With r2SCAN, we obtain for ScTi3Rh4 in #123 a Sc 3d contribution to N(E_F) in states per eV per Sc atom of 0.59, a Ti 3d contribution to N(E_F) in states per eV per Ti atom of 1.42 and a Rh 4d contribution to N(E_F) in states per eV per Rh atom of 0.58.
Calculations on Pt2FeGe in Fmmm with r2SCAN yield a Pt 5d contribution to N(E_F) in states per eV per Pt atom of 0.20, a Fe 3d contribution to N(E_F) in states per eV per Fe atom of 0.53, a Ge 4s contribution to N(E_F) in states per eV per Ge atom of 0.033 and a Ge 4p contribution to N(E_F) in states per eV per Ge atom of 0.16.
With r2SCAN, we obtain for Y2NiZn5 in #63 an Y 4d contribution to N(E_F) in states per eV per Y atom of 0.82, a Ni 3d contribution to N(E_F) in states per eV per Ni atom of 0.46 and a Zn 3d contribution to N(E_F) in states per eV per Zn atom of 0.009.
Calculations on LaPtCuGe2 in #129 with r2SCAN yield a La 5d contribution to N(E_F) in states per eV per La atom of 0.46, a La 4f contribution to N(E_F) in states per eV per La atom of 0.10, a Pt 5d contribution to N(E_F) in states per eV per Pt atom of 0.23, a Cu 3d contribution to N(E_F) in states per eV per Cu atom of 0.10, a Ge 4s contribution to N(E_F) in states per eV per Ge atom of 0.056 and a Ge 4p contribution to N(E_F) in states per eV per Ge atom of 0.34.
With r2SCAN, we obtain for La5Ir2Sn in #140 a La 5d contribution to N(E_F) in states per eV per La atom of 0.94, a La 4f contribution to N(E_F) in states per eV per La atom of 0.093, an Ir 5d contribution to N(E_F) in states per eV per Ir atom of 0.26, a Sn 5s contribution to N(E_F) in states per eV per Sn atom of 0.031 and a Sn 5p contribution to N(E_F) in states per eV per Sn atom of 0.32.
With r2SCAN, we obtain for Zr4Ti3Co2 in #12 a Zr 4d contribution to N(E_F) in states per eV per Zr atom of 0.90, a Ti 3d contribution to N(E_F) in states per eV per Ti atom of 0.84 and a Co 3d contribution to N(E_F) in states per eV per Co atom of 0.52.
With r2SCAN, we obtain for BaPtP in #187 a Ba 5d contribution to N(E_F) in states per eV per Ba atom of 0.23, a Pt 5d contribution to N(E_F) in states per eV per Pt atom of 0.45 and a P 3p contribution to N(E_F) in states per eV per P atom of 0.54.
With r2SCAN, we obtain for SrPt2CuAl in #119 a Sr 4d contribution to N(E_F) in states per eV per Sr atom of 0.35, a Pt 5d contribution to N(E_F) in states per eV per Pt atom of 0.28, a Cu 3d contribution to N(E_F) in states per eV per Cu atom of 0.16 and an Al 3p contribution to N(E_F) in states per eV per Al atom of 0.52.
With r2SCAN, we obtain for Mg6InSn5 in Immm an In 5s contribution to N(E_F) in states per eV per In atom of 0.086, an In 5p contribution to N(E_F) in states per eV per In atom of 0.37, a Sn 5s contribution to N(E_F) in states per eV per Sn atom of 0.053 and a Sn 5p contribution to N(E_F) in states per eV per Sn atom of 0.37.
With r2SCAN, we obtain for Cu2O2F in I4/mmm a Cu 3d contribution to N(E_F) in states per eV per Cu atom of 0.42, an O 2p contribution to N(E_F) in states per eV per O atom of 0.33 and a F 2p contribution to N(E_F) in states per eV per F atom of 0.16.
With r2SCAN, we obtain for Sr3Ir4Sn13 in #223 a Sr 4d contribution to N(E_F) in states per eV per Sr atom of 0.32, an Ir 5d contribution to N(E_F) in states per eV per Ir atom of 0.35, a Sn 5s contribution to N(E_F) in states per eV per Sn atom of 0.080 and a Sn 5p contribution to N(E_F) in states per eV per Sn atom of 0.45.
Calculations on Sc4Zn3In in #166 with r2SCAN yield a Sc 3d contribution to N(E_F) in states per eV per Sc atom of 1.33, a Zn 3d contribution to N(E_F) in states per eV per Zn atom of 0.022, an In 5s contribution to N(E_F) in states per eV per In atom of 0.009 and an In 5p contribution to N(E_F) in states per eV per In atom of 0.18.
Calculations on Cs5Ac2F12 in #12 with r2SCAN yield an Ac 6d contribution to N(E_F) in states per eV per Ac atom of 0.003, an Ac 5f contribution to N(E_F) in states per eV per Ac atom of 0.035 and a F 2p contribution to N(E_F) in states per eV per F atom of 0.93.
Calculations on YNiCu2Zn in Imm2 with r2SCAN yield an Y 4d contribution to N(E_F) in states per eV per Y atom of 0.76, a Ni 3d contribution to N(E_F) in states per eV per Ni atom of 0.51, a Cu 3d contribution to N(E_F) in states per eV per Cu atom of 0.11 and a Zn 3d contribution to N(E_F) in states per eV per Zn atom of 0.010.
Calculations on La2Ir3PtGe4 in #115 with r2SCAN yield a La 5d contribution to N(E_F) in states per eV per La atom of 0.56, a La 4f contribution to N(E_F) in states per eV per La atom of 0.065, an Ir 5d contribution to N(E_F) in states per eV per Ir atom of 0.48, a Pt 5d contribution to N(E_F) in states per eV per Pt atom of 0.40, a Ge 4s contribution to N(E_F) in states per eV per Ge atom of 0.026 and a Ge 4p contribution to N(E_F) in states per eV per Ge atom of 0.31.
With r2SCAN, we obtain for Ca2Pt4GaSn3 in #115 a Ca 3d contribution to N(E_F) in states per eV per Ca atom of 0.38, a Pt 5d contribution to N(E_F) in states per eV per Pt atom of 0.34, a Ga 4s contribution to N(E_F) in states per eV per Ga atom of 0.047, a Ga 4p contribution to N(E_F) in states per eV per Ga atom of 0.45, a Sn 5s contribution to N(E_F) in states per eV per Sn atom of 0.045 and a Sn 5p contribution to N(E_F) in states per eV per Sn atom of 0.46.
Calculations on Mg3Ga8 in #12 with r2SCAN yield a Ga 4s contribution to N(E_F) in states per eV per Ga atom of 0.11 and a Ga 4p contribution to N(E_F) in states per eV per Ga atom of 0.30.
Calculations on CaN2 in C2/c with r2SCAN yield a Ca 3d contribution to N(E_F) in states per eV per Ca atom of 0.076 and a N 2p contribution to N(E_F) in states per eV per N atom of 0.20.
Calculations on BaPd6Ge4 in #187 with r2SCAN yield a Ba 5d contribution to N(E_F) in states per eV per Ba atom of 0.51, a Pd 4d contribution to N(E_F) in states per eV per Pd atom of 0.25, a Ge 4s contribution to N(E_F) in states per eV per Ge atom of 0.046 and a Ge 4p contribution to N(E_F) in states per eV per Ge atom of 0.41.
Calculations on MgCu2P2 in #164 with r2SCAN yield a Cu 3d contribution to N(E_F) in states per eV per Cu atom of 0.31 and a P 3p contribution to N(E_F) in states per eV per P atom of 0.73.
With r2SCAN, we obtain for AgZn8 in #12 an Ag 4d contribution to N(E_F) in states per eV per Ag atom of 0.040 and a Zn 3d contribution to N(E_F) in states per eV per Zn atom of 0.006.
With r2SCAN, we obtain for NiAuZn in #11 a Ni 3d contribution to N(E_F) in states per eV per Ni atom of 0.73, an Au 5d contribution to N(E_F) in states per eV per Au atom of 0.089 and a Zn 3d contribution to N(E_F) in states per eV per Zn atom of 0.008.
Calculations on Ca2Pd4AlSn3 in P-4m2 with r2SCAN yield a Ca 3d contribution to N(E_F) in states per eV per Ca atom of 0.46, a Pd 4d contribution to N(E_F) in states per eV per Pd atom of 0.28, an Al 3p contribution to N(E_F) in states per eV per Al atom of 0.56, a Sn 5s contribution to N(E_F) in states per eV per Sn atom of 0.045 and a Sn 5p contribution to N(E_F) in states per eV per Sn atom of 0.63.
With r2SCAN, we obtain for Ag6SnF12 in R-3 an Ag 4d contribution to N(E_F) in states per eV per Ag atom of 0.94, a Sn 5s contribution to N(E_F) in states per eV per Sn atom of 0.012, a Sn 5p contribution to N(E_F) in states per eV per Sn atom of 0.009 and a F 2p contribution to N(E_F) in states per eV per F atom of 0.19.
Calculations on In3Sb in #194 with r2SCAN+rVV10 yield an In 5s contribution to N(E_F) in states per eV per In atom of 0.088, an In 5p contribution to N(E_F) in states per eV per In atom of 0.16, a Sb 5s contribution to N(E_F) in states per eV per Sb atom of 0.045 and a Sb 5p contribution to N(E_F) in states per eV per Sb atom of 0.31.
With r2SCAN+rVV10, we obtain for Ni5SiTe2 in #139 a Ni 3d contribution to N(E_F) in states per eV per Ni atom of 0.53, a Si 3p contribution to N(E_F) in states per eV per Si atom of 0.25, a Te 5s contribution to N(E_F) in states per eV per Te atom of 0.005 and a Te 5p contribution to N(E_F) in states per eV per Te atom of 0.44.
With r2SCAN, we obtain for HfZn4 in #74 a Hf 5d contribution to N(E_F) in states per eV per Hf atom of 1.26 and a Zn 3d contribution to N(E_F) in states per eV per Zn atom of 0.016.
With r2SCAN, we obtain for BaPuN2 in P63/mmc a Ba 5d contribution to N(E_F) in states per eV per Ba atom of 0.020, a Pu 6d contribution to N(E_F) in states per eV per Pu atom of 0.012, a Pu 5f contribution to N(E_F) in states per eV per Pu atom of 0.067 and a N 2p contribution to N(E_F) in states per eV per N atom of 0.010.
Calculations on CaLaNi4In2 in #25 with r2SCAN yield a Ca 3d contribution to N(E_F) in states per eV per Ca atom of 0.24, a La 5d contribution to N(E_F) in states per eV per La atom of 0.61, a La 4f contribution to N(E_F) in states per eV per La atom of 0.076, a Ni 3d contribution to N(E_F) in states per eV per Ni atom of 0.80, an In 5s contribution to N(E_F) in states per eV per In atom of 0.052 and an In 5p contribution to N(E_F) in states per eV per In atom of 0.44.
With r2SCAN, we obtain for Hf3NbSn2C2 in P3m1 a Hf 5d contribution to N(E_F) in states per eV per Hf atom of 0.48, a Nb 4d contribution to N(E_F) in states per eV per Nb atom of 1.32, a Sn 5s contribution to N(E_F) in states per eV per Sn atom of 0.033, a Sn 5p contribution to N(E_F) in states per eV per Sn atom of 0.25 and a C 2p contribution to N(E_F) in states per eV per C atom of 0.070.
Calculations on Rh2MoIn in #123 with r2SCAN yield a Rh 4d contribution to N(E_F) in states per eV per Rh atom of 0.44, a Mo 4d contribution to N(E_F) in states per eV per Mo atom of 0.91, an In 5s contribution to N(E_F) in states per eV per In atom of 0.020 and an In 5p contribution to N(E_F) in states per eV per In atom of 0.14.
Calculations on Sr13Si14O in #12 with r2SCAN yield a Sr 4d contribution to N(E_F) in states per eV per Sr atom of 0.39, a Si 3p contribution to N(E_F) in states per eV per Si atom of 0.24 and an O 2p contribution to N(E_F) in states per eV per O atom of 0.018.